VNiIr (Cm) was studied in r2SCAN, where its volume equals 12.6 A^3/atom.
Ti2PtCu (P21/m) was studied in r2SCAN, where its density of electronic states at εF equals 0.54 per eV per atom.
Y5SeS4 (C2/m) was studied in r2SCAN, where its optical reflectivity R at 450 nm equals 37 %, its optical reflectivity R at 550 nm equals 72 %, its optical reflectivity R at 633 nm equals 82 % and its optical reflectivity R at 650 nm equals 83 %.
Within r2SCAN, BaMg4Ga2 (#65) is found to have a closest Ga–Ga contact distance of 2.65 Å, a distance between the nearest magnesium and gallium atoms of 2.81 Å and a distance between the nearest barium and gallium atoms of 3.58 Å.